Computed values

Formula & Space group & System & Theory & Remark & Result \\
\hline
HfZrO4 & Pc & Co_{Hf} center, polar orthorhombic phase, Hf and Zr in alternate (001) planes, charge -3, spin 1, about C1 symmetry, nucleus: Co with 3 O at 2.02 to 2.09 Å, part of the defect and with the most spin & r2SCAN on HSE06 geometries & - & net unpaired spin inside the atomic Voronoi polyhedron 2.020 electrons \\
hafnon (HfSiO4) & - & (H_{i} + F_{O}) complex, charge -1, spin 1/2, about C1 symmetry, nucleus: Si with 4 O at 1.62 to 1.63 Å, 2.98 Å from the atom with the most spin & PBEsol on HSE06 geometries & this charge is never the stable one & net unpaired spin inside the atomic Voronoi polyhedron 0.004 electrons \\
monoclinic HfO2 & P21/c & (W_{Hf} + Al_{Hf}) complex, charge -1, spin 1, about C1 symmetry, nucleus: Hf with 7 O at 2.03 to 2.26 Å, 3.57 Å from the atom with the most spin & DD-PBE0 on HSE06 geometries & - & net unpaired spin inside the atomic Voronoi polyhedron 0.003 electrons \\
beta-Ga2O3 & - & (Ge_{Ga} + Fe_{Ga}) complex, charge +1, spin 5/2, on the Ga site with 4 O at a mean 1.84 Å and the Ga site with 6 O at a mean 2.00 Å, about C1 symmetry, nucleus: Fe with 6 O at 1.93 to 2.22 Å, part of the defect and with the most spin & HSE06 & - & net unpaired spin inside the atomic Voronoi polyhedron 4.307 electrons; integrated s spin density inside the atomic PAW sphere 0.013 electrons; atomic p spin population ρ_p (PAW sphere) 0.024 electrons; d contribution to the site's PAW-sphere spin magnetisation 4.230 electrons \\
4H-SiC & - & (Ti_{Si} + Sc_{Si}) complex, 4H polytype, charge 0, spin 1/2, on the quasi-cubic site of Si and the quasi-cubic site of Si, about C1 symmetry, nucleus: C with 4 Si at 1.87 to 1.90 Å, 2.8 Å from the atom with the most spin, the lower in isotropic coupling's size of 2 such & r2SCAN on HSE06 geometries & - & net unpaired spin inside the atomic Voronoi polyhedron 0.064 electrons \\
zinc-blende GaAs & - & (Zn_{Ga} + Si_{As}) complex, charge -1, spin 1/2, about C3v symmetry, nucleus: Ga with 4 As at 2.45 to 2.46 Å, 6.14 Å from the atom with the most spin, mean of 3 alike & PBEsol on HSE06 geometries & - & net unpaired spin inside the atomic Voronoi polyhedron 0.007 electrons \\
β-Si3N4 & - & Rh_{Si} center, charge -1, spin 1, about C1 symmetry, nucleus: Si with 4 N at 1.66 to 1.76 Å, 2.91 Å from the atom with the most spin & DD-PBE0 on HSE06 geometries & - & net unpaired spin inside the atomic Voronoi polyhedron 0.017 electrons \\
diamond cubic Si & - & (Ga_{Si} + Au_{Si}) complex, charge 0, spin 1, about C3v symmetry, nucleus: Si with 4 Si at 2.34 to 2.36 Å, 3.91 Å from the atom with the most spin, mean of 6 alike & PBEsol on HSE06 geometries & the ground state is unsure & net unpaired spin inside the atomic Voronoi polyhedron 0.037 electrons \\
zinc-blende SiGe & - & Ni_{Si} center, an ordered alloy, charge +1, spin 1/2, about C3v symmetry, nucleus: Si with 4 Ge at 2.40 Å, 7.84 Å from the atom with the most spin, mean of 3 alike & PBEsol on HSE06 geometries & sensitive to the k-mesh & net unpaired spin inside the atomic Voronoi polyhedron 0.010 electrons \\
C & Fd-3m & (N_{C} + Al_{C}) complex, charge +1, spin 1/2, about Cs symmetry, nucleus: C with 4 C at 1.52 to 1.55 Å, 2.36 Å from the atom with the most spin, mean of 2 alike, the higher in isotropic coupling's size of 2 such & r2SCAN on HSE06 geometries & probably depends on the cell's size & net unpaired spin inside the atomic Voronoi polyhedron 0.021 electrons \\
hexagonal La2O3 & - & (O_{i} + Hf_{La}) complex, charge +2, spin 1/2, about C1 symmetry, nucleus: La with 8 O at 2.34 to 3.03 Å, 2.77 Å from the atom with the most spin & HSE06 & - & net unpaired spin inside the atomic Voronoi polyhedron -0.006 electrons; atomic p spin population ρ_p (PAW sphere) -0.001 electrons; d contribution to the site's PAW-sphere spin magnetisation -0.002 electrons; atomic f spin population ρ_f (PAW sphere) -0.001 electrons \\
bixbyite In2O3 & Ia-3 & (Si_{In} + Mo_{In}) complex, charge +2, spin 1, on the In site with 6 O at a mean 2.19 Å and the In site with 6 O at a mean 2.19 Å, about C1 symmetry, nucleus: Si with 4 O at 1.68 to 1.70 Å, part of the defect, 3.38 Å from the atom with the most spin & r2SCAN on HSE06 geometries & - & net unpaired spin inside the atomic Voronoi polyhedron 0.002 electrons \\
diamond-cubic Ge & Fd-3m & Ga on Ge's site next to a vacancy of Ge, at the measured lattice, charge 0, spin 1/2, about Cs symmetry, nucleus: Ge with 4 Ge at 2.45 to 2.47 Å, 4.15 Å from the atom with the most spin & HSE06 & sensitive to the k-mesh & net unpaired spin inside the atomic Voronoi polyhedron 0.034 electrons; integrated s spin density inside the atomic PAW sphere 0.004 electrons; atomic p spin population ρ_p (PAW sphere) 0.017 electrons; d contribution to the site's PAW-sphere spin magnetisation 0.001 electrons \\
wurtzite AlN & P63mc & (Si_{Al} + Mg_{Al}) complex, charge +1, spin 1/2, about C1 symmetry, nucleus: Al with 4 N at 1.86 to 1.91 Å, 1.9 Å from the atom with the most spin & HSE06 & - & net unpaired spin inside the atomic Voronoi polyhedron -0.003 electrons; integrated s spin density inside the atomic PAW sphere -0.003 electrons; atomic p spin population ρ_p (PAW sphere) -0.004 electrons; d contribution to the site's PAW-sphere spin magnetisation 0.004 electrons \\
zinc-blende InP & - & (v_{In} + S_{P}) complex, charge 0, spin 1, about Cs symmetry, nucleus: In with 4 P at 2.54 to 2.57 Å, 2.56 Å from the atom with the most spin, mean of 2 alike & PBEsol on HSE06 geometries & the ground state is unsure & net unpaired spin inside the atomic Voronoi polyhedron 0.007 electrons \\
zinc-blende GaP & - & Sb_{Ga} center, charge -1, spin 1/2, about C3v symmetry, nucleus: P with 4 Ga at 2.34 to 2.36 Å, 5.51 Å from the atom with the most spin, mean of 3 alike & DD-PBE0 on HSE06 geometries & - & net unpaired spin inside the atomic Voronoi polyhedron 0.010 electrons \\
α-Al2O3 & R-3c & (Cl_{O} + Ca_{Al}) complex, charge +1, spin 1/2, about C1 symmetry, nucleus: Al with 6 O at 1.85 to 1.97 Å, 1.87 Å from the atom with the most spin & PBEsol on HSE06 geometries & - & net unpaired spin inside the atomic Voronoi polyhedron -0.003 electrons \\
Si2N2O & Cmc21 & Co on Si's site, charge 0, spin 5/2, about C1 symmetry, nucleus: Si with 1 O at 1.60 Å and 3 N at 1.72 to 1.73 Å, 3.21 Å from the atom with the most spin & DD-PBE0 on HSE06 geometries & - & net unpaired spin inside the atomic Voronoi polyhedron 0.012 electrons \\
rutile (TiO2) & - & Ru_{Ti} center, charge -1, spin 1/2, about D2h symmetry, nucleus: Ti with 6 O at 1.94 to 2.01 Å, 3.57 Å from the atom with the most spin, mean of 4 alike & PBEsol on HSE06 geometries & - & net unpaired spin inside the atomic Voronoi polyhedron 0.014 electrons \\
monoclinic ZrO2 & P21/c & Mo on Zr's site, charge -1, spin 3/2, about C1 symmetry, nucleus: Zr with 7 O at 2.06 to 2.27 Å, 3.18 Å from the atom with the most spin & HSE06 & - & net unpaired spin inside the atomic Voronoi polyhedron 0.003 electrons; integrated s spin density inside the atomic PAW sphere 0.002 electrons; d contribution to the site's PAW-sphere spin magnetisation 0.001 electrons \\
ZrSiO4 & I41/amd & (H_{i} + H_{i}) complex, charge -1, spin 1/2, about C1 symmetry, nucleus: Zr with 8 O at 2.15 to 2.30 Å and 2 H at 2.29 to 2.46 Å, 3.63 Å from the atom with the most spin & r2SCAN on HSE06 geometries & this charge is never the stable one & net unpaired spin inside the atomic Voronoi polyhedron 0.166 electrons \\
rutile GeO2 & - & Rh_{Ge} center, charge +1, spin 1, about D2h symmetry, nucleus: Rh with 6 O at 1.91 to 1.92 Å, part of the defect and with the most spin & PBEsol on HSE06 geometries & - & net unpaired spin inside the atomic Voronoi polyhedron 0.913 electrons \\
cubic Y2O3 & Ia-3 & (N_{O} + Hf_{Y}) complex, charge -1, spin 1/2, on the Y site with 6 O at a mean 2.28 Å, about C1 symmetry, nucleus: Y with 6 O at 2.25 to 2.38 Å, 3.8 Å from the atom with the most spin & PBEsol on HSE06 geometries & - & net unpaired spin inside the atomic Voronoi polyhedron 0.117 electrons \\